Simulation summary

1. MnCu₄ZnGa₂ (space group P4/mmm): PBEsol electronic DOS in a window of about ±0.4 eV centered on the Fermi energy 0.368 states/eV per atom, spin polarisation in the vicinity of the Fermi level -11.36 %, maximum spin magnetic moment on a single atom 3.205 μB